DFT results

monoclinic HfSnSe₃Te (space group Cm) by SCAN => mean density of states in a window of roughly ±0.2 eV centred on E_F 0.235 states/eV per atom
cubic Ba₂TiRuO₆ (space group Fm-3m) by DFT-HSE06 => calculated band-gap energy 0.00 eV
Al3In (space group Pm-3m), -0.75% biaxial strain in the (111) plane by DFT (LDA) => mean density of states in a window of roughly ±0.2 eV centred on E_F 0.435 states/eV per atom, average electron speed at the Fermi level 12.28 10⁵ m/s, E(ε) − E(0) 0.554 meV atom⁻¹, direction-averaged in-plane stress σ_ip (positive for tension) -0.760 GPa
HfWN2 (space group P-6m2) by DFT (LDA) => mean density of states in a window of roughly ±0.2 eV centred on E_F 0.177 states/eV per atom, average electron speed at the Fermi level 2.887 10⁵ m/s